{"compound": "regular near-interface Si–Si bond in SiO2/Si0.75Ge0.25(001) (Si0.75Ge0.25 pseudomorphic to Si)", "system": "1.6 Å into the Si0.75Ge0.25 from interface 1, total charge 0, reaction: Si-Si + NH3 → Si-NH2 + H-Si", "method": "RPBE + transition-state theory with a kT/h prefactor", "remark": "one path at one site in one model; the start differs between HSE06 and r2SCAN; not checked against measurements", "log10 k_f (k_f in s⁻¹, ZPE-corrected) at 125 °C": -15.2, "log10 k_f (k_f in s⁻¹, ZPE-corrected) at 400 °C": -3.5}
{"compound": "trivalent silicon defect bonded to three oxygen atoms near the SiO2/Si(001) interface in model 3", "system": "3.6 Å into the amorphous SiO2 from interface 2, total charge 0, reaction: Si• + H2 → Si-H + H", "method": "RPBE + transition-state theory with a kT/h prefactor", "remark": "one path at one site in one model; the same calculation in HSE06 missed its lab check", "log10 k_f (k_f in s⁻¹, ZPE-corrected) at 125 °C": 7.5, "log10 k_f (k_f in s⁻¹, ZPE-corrected) at 400 °C": 9.9}
{"compound": "O vacancy close to the interface of a HfO2/SiO2 gate stack on Si0.75Ge0.25(001) biaxially strained to match Si", "system": "2.6 Å into the amorphous SiO2 from interface 1, the upper (001) face of Si0.75Ge0.25 against SiO2, total charge 0, reaction: among the atoms of Si-Si + H2, a step that breaks H-H and forms Hf-O, Si-H and Si-H", "method": "r2SCAN+rVV10 + transition-state theory with a kT/h prefactor", "remark": "one path at one site in one model; a more direct path may be much lower; the reactants have a lower arrangement; not checked against measurements", "log10 k_f (k_f in s⁻¹, ZPE-corrected) at 125 °C": -6.0, "log10 k_f (k_f in s⁻¹, ZPE-corrected) at 400 °C": 2.0}
{"compound": "O vacancy near the amorphous Al2O3/amorphous InGaZn4O7 interface", "system": "1.3 Å into the amorphous Al2O3 from interface 2, total charge +1, reaction: H in the O vacancy → the vacancy + H on a nearby anion", "method": "r2SCAN + transition-state theory with a kT/h prefactor", "remark": "one path at one site in one model; not checked against measurements", "log10 k_f (k_f in s⁻¹, ZPE-corrected) at 125 °C": -9.0, "log10 k_f (k_f in s⁻¹, ZPE-corrected) at 400 °C": 0.2}
{"compound": "N vacancy near the SiO2/polar-Al0.25Ga0.75N interfaces", "system": "1.3 Å into the Al0.25Ga0.75N from interface 1, the metal face, (0001), of Al0.25Ga0.75N against SiO2, total charge +1, reaction: the N vacancy + H2 → 2 H on its cations", "method": "HSE06 + transition-state theory with a kT/h prefactor", "remark": "one path at one site in one model; not checked against measurements", "log10 k_f (k_f in s⁻¹, ZPE-corrected) at 125 °C": -2.1, "log10 k_f (k_f in s⁻¹, ZPE-corrected) at 400 °C": 4.3, "log10 of the ZPE-corrected reverse rate constant in s⁻¹ at 125 °C": -7.7, "log10 of the ZPE-corrected reverse rate constant in s⁻¹ at 400 °C": 1.0}
{"compound": "a Si dangling bond (backed by two N and one O) near the interface of Si2N2O on Si(001)", "system": "3.5 Å into the amorphous Si2N2O from interface 1, total charge 0, reaction: Si-H + HF → Si-F + H2", "method": "RPBE + transition-state theory with a kT/h prefactor", "remark": "one path at one site in one model; not checked against measurements", "log10 k_f (k_f in s⁻¹, ZPE-corrected) at 125 °C": -2.3, "log10 k_f (k_f in s⁻¹, ZPE-corrected) at 400 °C": 4.2}
{"compound": "C dangling bond (three Si back bonds) near the interface of SiO2 with the polar faces of 4H-SiC", "system": "0.8 Å into the 4H-SiC from interface 2, the C face, (000-1), of 4H-SiC against SiO2, total charge 0, reaction: C• + H2 → C-H + H", "method": "r2SCAN + transition-state theory with a kT/h prefactor", "remark": "one path at one site in one model; the same calculation in HSE06 missed its lab check", "log10 k_f (k_f in s⁻¹, ZPE-corrected) at 125 °C": 5.1, "log10 k_f (k_f in s⁻¹, ZPE-corrected) at 400 °C": 8.6, "log10 of the ZPE-corrected reverse rate constant in s⁻¹ at 125 °C": 7.9, "log10 of the ZPE-corrected reverse rate constant in s⁻¹ at 400 °C": 10.2}
{"compound": "an N vacancy near the interface of Si3N4 on the polar faces of GaN", "system": "1.4 Å into the amorphous Si3N4 from interface 2, the N face, (000-1), of GaN against Si3N4, total charge +1, reaction: the N vacancy + H2 → 2 H on its cations", "method": "HISS + transition-state theory with a kT/h prefactor", "remark": "one path at one site in one model; the bonds that change differ from those named; the reactants have a lower arrangement; not checked against measurements", "log10 k_f (k_f in s⁻¹, ZPE-corrected) at 125 °C": 3.1, "log10 k_f (k_f in s⁻¹, ZPE-corrected) at 400 °C": 7.4}
{"compound": "a regular O atom near the interface of amorphous SiO2 on amorphous InGaZnO4", "system": "5.6 Å into the amorphous SiO2 from interface 2, total charge +1, reaction: among the atoms of O-H, a step that breaks O-H and forms O-H", "method": "HISS + transition-state theory with a kT/h prefactor", "remark": "one path at one site in one model; a more direct path may be much lower; not checked against measurements", "log10 k_f (k_f in s⁻¹, ZPE-corrected) at 125 °C": 7.8, "log10 k_f (k_f in s⁻¹, ZPE-corrected) at 400 °C": 10.1}
{"compound": "O vacancy near the amorphous Al2O3/amorphous In3GaZn2O8 interface", "system": "1.3 Å into the amorphous Al2O3 from interface 1, total charge +1, reaction: H in the O vacancy → the vacancy + H on a nearby anion", "method": "r2SCAN + transition-state theory with a kT/h prefactor", "remark": "one path at one site in one model; an end point may not be fully relaxed; the reactants have a lower arrangement; not checked against measurements", "log10 k_f (k_f in s⁻¹, ZPE-corrected) at 125 °C": -4.0, "log10 k_f (k_f in s⁻¹, ZPE-corrected) at 400 °C": 3.2}
{"compound": "an O vacancy near the interface of HfO2/SiO2 on Si(001) (model 2)", "system": "0.8 Å into the amorphous SiO2 from interface 1, the upper (001) face of Si against SiO2, total charge 0, reaction: Si-Si + H2O → Si-OH + H-Si", "method": "r2SCAN + transition-state theory with a kT/h prefactor", "remark": "one path at one site in one model; not checked against measurements", "log10 k_f (k_f in s⁻¹, ZPE-corrected) at 125 °C": 0.0, "log10 k_f (k_f in s⁻¹, ZPE-corrected) at 400 °C": 5.5, "log10 of the ZPE-corrected reverse rate constant in s⁻¹ at 125 °C": -23.0, "log10 of the ZPE-corrected reverse rate constant in s⁻¹ at 400 °C": -8.1}
{"compound": "O vacancy near the amorphous HfO2/amorphous SiO2 interface", "system": "0.3 Å into the amorphous HfO2 from interface 1, total charge +1, reaction: H in the O vacancy → the vacancy + H on a nearby anion", "method": "HISS + transition-state theory with a kT/h prefactor", "remark": "one path at one site in one model; not checked against measurements", "log10 k_f (k_f in s⁻¹, ZPE-corrected) at 125 °C": -15.7, "log10 k_f (k_f in s⁻¹, ZPE-corrected) at 400 °C": -3.8}
{"compound": "•Ge≡Ge3 defect near the GeO2/Ge(001) interface", "system": "1.5 Å into the Ge from interface 2, total charge 0, reaction: Ge-H → bare Ge + H in a nearby bond", "method": "r2SCAN + transition-state theory with a kT/h prefactor", "remark": "one path at one site in one model; not checked against measurements", "log10 k_f (k_f in s⁻¹, ZPE-corrected) at 125 °C": -11.0, "log10 k_f (k_f in s⁻¹, ZPE-corrected) at 400 °C": -1.0, "log10 of the ZPE-corrected reverse rate constant in s⁻¹ at 125 °C": 5.3, "log10 of the ZPE-corrected reverse rate constant in s⁻¹ at 400 °C": 8.6}
{"compound": "an O vacancy near the interface of orthorhombic Hf0.5Zr0.5O2(100) on amorphous SiO2", "system": "1.8 Å into the amorphous SiO2 from interface 1, total charge 0, reaction: Si-Si + H2 → Si-H + H-Si", "method": "RPBE + transition-state theory with a kT/h prefactor", "remark": "one path at one site in one model; not checked against measurements", "log10 k_f (k_f in s⁻¹, ZPE-corrected) at 125 °C": -18.3, "log10 k_f (k_f in s⁻¹, ZPE-corrected) at 400 °C": -5.3}
{"compound": "an O vacancy near the interface of amorphous HfO2 on amorphous In3GaZn2O8", "system": "6.0 Å into the amorphous HfO2 from interface 2, total charge +1, reaction: H in the O vacancy → the vacancy + H on a nearby anion", "method": "HSE06 + transition-state theory with a kT/h prefactor", "remark": "one path at one site in one model; may include a change elsewhere in the stack; not checked against measurements", "log10 k_f (k_f in s⁻¹, ZPE-corrected) at 125 °C": -22.6, "log10 k_f (k_f in s⁻¹, ZPE-corrected) at 400 °C": -7.8}
{"compound": "O vacancy near the amorphous-Al2O3/bixbyite-In2O3(001) interface", "system": "1.2 Å into the amorphous Al2O3 from interface 1, total charge +1, reaction: H in the O vacancy → the vacancy + H on a nearby anion", "method": "HSE06 + transition-state theory with a kT/h prefactor", "remark": "one path at one site in one model; may include a change elsewhere in the stack; not checked against measurements", "log10 k_f (k_f in s⁻¹, ZPE-corrected) at 125 °C": -4.7, "log10 k_f (k_f in s⁻¹, ZPE-corrected) at 400 °C": 2.8, "log10 of the ZPE-corrected reverse rate constant in s⁻¹ at 125 °C": 8.2, "log10 of the ZPE-corrected reverse rate constant in s⁻¹ at 400 °C": 10.4}
{"compound": "O vacancy near the amorphous HfO2/amorphous InGa3Zn2O8 interface", "system": "5.8 Å into the amorphous HfO2 from interface 1, total charge +1, reaction: H in the O vacancy → the vacancy + H on a nearby anion", "method": "HSE06 + transition-state theory with a kT/h prefactor", "remark": "one path at one site in one model; may include a change elsewhere in the stack; not checked against measurements", "log10 k_f (k_f in s⁻¹, ZPE-corrected) at 125 °C": -19.4, "log10 k_f (k_f in s⁻¹, ZPE-corrected) at 400 °C": -6.0}
{"compound": "a Ge dangling bond (backed by two Si and one Ge) near the interface of SiO2 on relaxed Si0.25Ge0.75(001)", "system": "0.9 Å into the Si0.25Ge0.75 from interface 1, total charge 0, reaction: Ge• + H2 → Ge-H + H", "method": "HSE06 + transition-state theory with a kT/h prefactor", "remark": "one path at one site in one model; the released atom ends up bonded, not free; this method missed its lab check", "log10 k_f (k_f in s⁻¹, ZPE-corrected) at 125 °C": 4.6, "log10 k_f (k_f in s⁻¹, ZPE-corrected) at 400 °C": 8.2}
{"compound": "•Si≡Si3 defect near the HfO2/Si(001) interface", "system": "0.6 Å into the Si from interface 1, the upper (001) face of Si against HfO2, total charge 0, reaction: Si-H → bare Si + H in a nearby bond", "method": "HISS + transition-state theory with a kT/h prefactor", "remark": "one path at one site in one model; the same calculation in HSE06 missed its lab check", "log10 k_f (k_f in s⁻¹, ZPE-corrected) at 125 °C": -20.0, "log10 k_f (k_f in s⁻¹, ZPE-corrected) at 400 °C": -6.3}
{"compound": "near-interface regular oxygen atom, a-HfO2 on a-InGaZn4O7", "system": "1.8 Å into the amorphous HfO2 from interface 1, total charge +1, reaction: O-H → H on another O, sought towards the channel's middle", "method": "HSE06 + transition-state theory with a kT/h prefactor", "remark": "one path at one site in one model; not checked against measurements", "log10 k_f (k_f in s⁻¹, ZPE-corrected) at 125 °C": 9.1, "log10 k_f (k_f in s⁻¹, ZPE-corrected) at 400 °C": 10.9, "log10 of the ZPE-corrected reverse rate constant in s⁻¹ at 125 °C": 8.6, "log10 of the ZPE-corrected reverse rate constant in s⁻¹ at 400 °C": 10.6}
{"compound": "Si4O5N2/Si(001) interface", "system": "Si dangling bond (backed by three Si, a model of the Pb1 centre) near the interface, 1.0 Å into the Si from interface 2, total charge +1, reaction: Si-H + H on an anion → bare Si + H2", "method": "HISS + transition-state theory with a kT/h prefactor", "remark": "one path at one site in one model; the H2 is bound to the site; the same calculation in HSE06 missed its lab check", "log10 k_f (k_f in s⁻¹, ZPE-corrected) at 125 °C": 6.4, "log10 k_f (k_f in s⁻¹, ZPE-corrected) at 400 °C": 9.3}
{"compound": "Si DB backed by three N atoms near the interface of Si3N4 with the polar faces of Al0.25Ga0.75N", "system": "5.1 Å into the amorphous Si3N4 from interface 2, the N face, (000-1), of Al0.25Ga0.75N against Si3N4, total charge +1, reaction: Si-H + H on an anion → bare Si + H2", "method": "HSE06 + transition-state theory with a kT/h prefactor", "remark": "one path at one site in one model; the H2 is bound to the site; the reactants have a lower arrangement; not checked against measurements", "log10 k_f (k_f in s⁻¹, ZPE-corrected) at 125 °C": -9.0, "log10 k_f (k_f in s⁻¹, ZPE-corrected) at 400 °C": 0.2}
{"compound": "O vacancy near the amorphous Al2O3/amorphous InGaZnO4 interface", "system": "0.2 Å into the amorphous InGaZnO4 from interface 1, total charge +2, reaction: H in the O vacancy + H on a nearby anion → the vacancy + H2", "method": "HSE06 + transition-state theory with a kT/h prefactor", "remark": "one path at one site in one model; not checked against measurements", "log10 k_f (k_f in s⁻¹, ZPE-corrected) at 125 °C": -5.4, "log10 k_f (k_f in s⁻¹, ZPE-corrected) at 400 °C": 2.3, "log10 of the ZPE-corrected reverse rate constant in s⁻¹ at 125 °C": 3.9, "log10 of the ZPE-corrected reverse rate constant in s⁻¹ at 400 °C": 7.8}
{"compound": "regular Si-N bond near the interface of Si3N4 on Si(001)", "system": "0.5 Å into the Si from interface 1, total charge 0, reaction: Si-N + H2 → Si-H + H-N", "method": "RPBE + transition-state theory with a kT/h prefactor", "remark": "one path at one site in one model; not checked against measurements", "log10 k_f (k_f in s⁻¹, ZPE-corrected) at 125 °C": -4.7, "log10 k_f (k_f in s⁻¹, ZPE-corrected) at 400 °C": 2.7, "log10 of the ZPE-corrected reverse rate constant in s⁻¹ at 125 °C": -2.1, "log10 of the ZPE-corrected reverse rate constant in s⁻¹ at 400 °C": 4.3}
{"compound": "a Ga dangling bond (backed by three N) near the interface of SiO2 on the polar faces of GaN", "system": "0.7 Å into the GaN from interface 1, the Ga face, (0001), of GaN against SiO2, total charge 0, reaction: among the atoms of Ga• + HF, a step that breaks N-Ga, Ga-F and O-H and forms Ga-H, Ga-F and Ga-O", "method": "r2SCAN + transition-state theory with a kT/h prefactor", "remark": "one path at one site in one model; a more direct path may be much lower; more than one step, with one saddle converged; not checked against measurements", "log10 k_f (k_f in s⁻¹, ZPE-corrected) at 125 °C": -7.2, "log10 k_f (k_f in s⁻¹, ZPE-corrected) at 400 °C": 1.3, "log10 of the ZPE-corrected reverse rate constant in s⁻¹ at 125 °C": 6.6, "log10 of the ZPE-corrected reverse rate constant in s⁻¹ at 400 °C": 9.4}
{"compound": "SiO2 on Si0.5Ge0.5(001) strained to Si", "system": "Si dangling bond (backed by two Si and one Ge, a model of the Pb1 centre) near the interface, 1.0 Å into the Si0.5Ge0.5 from interface 1, total charge +1, reaction: Si-H + H in a bond of the channel → bare Si + H2", "method": "HSE06 + transition-state theory with a kT/h prefactor", "remark": "one path at one site in one model; the reactants have a lower arrangement; this method missed its lab check", "log10 k_f (k_f in s⁻¹, ZPE-corrected) at 125 °C": 5.3, "log10 k_f (k_f in s⁻¹, ZPE-corrected) at 400 °C": 8.7}